Computed values

rev-vdW-DF2 run on NH2NH adsorbed on Ru(0001) precovered with 1.3 dmbd per nm², 1.59 nm² cell, dmbd: 2,3-dimethylbutadiene finished: net Bader charge on the adsorbate = -0.30 e, work function change on adsorption = -0.37 eV, highest harmonic wavenumber of the adsorbate = 3353 cm-1
r2SCAN+rVV10 run on atomic O on bare m-ZrO2 (001), coverage of 0.93 nm⁻² (remark: the surface is metastable, as it has a lower form) finished: net Bader charge on the adsorbate = -0.69 e, vacuum level shift on adsorption = 0.11 eV, magnitude of the adsorbate's Hirshfeld spin moment = 0.00 μB
r2SCAN+rVV10 run on HfCp(NMe2)3 adsorbed on bare α-quartz SiO2(0001), closed by siloxane bridges, 0.70 intact molecules per nm² finished: net Bader charge on the adsorbate = 0.02 e, vacuum level shift on adsorption = -0.01 eV
rev-vdW-DF2 run on P2 on the silicon-terminated PtSi(011) surface, Miller index referred to axes b < a < c finished: net Bader charge on the adsorbate = -0.82 e, work function change on adsorption (one adsorbate per 1.58 nm²) = -0.02 eV, highest harmonic wavenumber of the adsorbate = 380 cm-1
rev-vdW-DF2 run on adsorbed CH3C(O)O on Ni(111) finished: net Bader charge on the adsorbate = -0.58 e, work function change on adsorption (one adsorbate per 0.85 nm²) = -0.63 eV, highest harmonic wavenumber of the adsorbate = 3072 cm-1
r2SCAN+rVV10 run on N adatom on clean Cu2O(111), coverage of 0.81 nm⁻² (remark: distant slab atoms move, so it may depend on the cell's size; the surface is metastable, as it has a lower form) finished: net Bader charge on the adsorbate = -0.88 e, vacuum level shift on adsorption = 0.23 eV, magnitude of the adsorbate's Hirshfeld spin moment = 0.31 μB
r2SCAN+rVV10 run on NF3 adsorbed on TiN(111), with a full layer of O in the places of the next N, coverage 1.08 per nm², intact (remark: an idealized termination; at best metastable, as a reacted form is lower in r2SCAN+rVV10) finished: net Bader charge on the adsorbate = 0.00 e, work function change on adsorption = 0.05 eV
rev-vdW-DF2 run on cyclo[CCH(O)CH2CH2CCHCH2CH] surface species on rhodium (111) finished: net Bader charge on the adsorbate = -0.71 e, work function change on adsorption (one adsorbate per 1.01 nm²) = -0.94 eV, highest harmonic wavenumber of the adsorbate = 2996 cm-1